First-principles data

PBEsol on HSE06 geometries gives substitutional Ni on the Al site in aluminium nitride (charge +1, spin 1, about C3v symmetry, nucleus: N with 4 Al at 1.88 to 1.90 Å, 4.78 Å from the atom with the most spin, mean of 6 alike) (remark: may be spin-contaminated) an isotropic part of the nitrogen-14 hyperfine tensor of 0.68 MHz, a ¹⁴N anisotropic hyperfine constant b (A∥ = a + 2b) of 0.50 MHz, a ¹⁴N quadrupole coupling constant e²qQ/h of 0.11 MHz and a Voronoi spin population of the atom of 0.017 electrons.